Calculated properties

Crystal  Case  Method  Remark  log10(k_rev/s⁻¹) with zero-point energy correction at 125 °C  log10(k_rev/s⁻¹) with zero-point energy correction at 400 °C
O vacancy near the amorphous SiO2/amorphous InGaZnO4 interface (model 2)  0.5 Å into the amorphous InGaZnO4 from interface 2, total charge +2, reaction: H in the O vacancy + H on a nearby anion → the vacancy + H2  HSE06 + transition-state theory with a kT/h prefactor  one path at one site in one model; an end point may not be fully relaxed; more than one step, with one saddle converged; the path dips below its end; not checked against measurements  -16.4  -4.2
an O vacancy near the interface of SiO2 on Si(001)  0.0 Å into the Si from interface 1, total charge 0, reaction: Si-Si + H2 → Si-H + H-Si  HISS + transition-state theory with a kT/h prefactor  one path at one site in one model; the products have a lower arrangement; not checked against measurements  -9.5  -0.1
Si dangling bond back-bonded to three Si atoms near the interface of a Si(001)/SiO2/HfO2 stack  0.6 Å into the Si from interface 4, the lower (001) face of Si against SiO2, total charge 0, reaction: Si• + HF → Si-F + H  LC-ωPBE + transition-state theory with a kT/h prefactor  one path at one site in one model; the released atom ends up bonded, not free; not checked against measurements  -5.7  2.1
defect-free O site near the amorphous Al2O3/bixbyite In2O3(001) heterointerface  1.9 Å into the amorphous Al2O3 from interface 1, total charge +1, reaction: O-H → H on another O, sought towards the channel's middle  HISS + transition-state theory with a kT/h prefactor  one path at one site in one model; the products have a lower arrangement; not checked against measurements  7.8  10.1
C dangling bond with threefold Si back-bonding near the nitrided SiO2/4H-SiC interfaces on the polar c-plane faces  0.9 Å into the 4H-SiC from interface 2, the C face, (000-1), of 4H-SiC against nitrided SiO2, total charge 0, reaction: C• + H2 → C-H + H  LC-ωPBE + transition-state theory with a kT/h prefactor  one path at one site in one model; the same calculation in HSE06 missed its lab check  10.7  11.8
ordinary oxygen site in the vicinity of the interface of amorphous Al2O3 on amorphous InGaZnO4  3.2 Å into the amorphous Al2O3 from interface 1, total charge +1, reaction: O-H → H on another O, sought towards the channel's middle  HISS + transition-state theory with a kT/h prefactor  one path at one site in one model; the products have a lower arrangement; not checked against measurements  5.4  8.7
a-Al2O3/a-In3GaZn2O8 interface with a nearby oxygen vacancy  0.6 Å into the amorphous In3GaZn2O8 from interface 2, total charge 0, reaction: the O vacancy + H2 → 2 H on its cations  RPBE + transition-state theory with a kT/h prefactor  one path at one site in one model; more than one step, with one saddle converged; the products have a lower arrangement; a lower spin state wasn't relaxed; not checked against measurements  3.8  7.8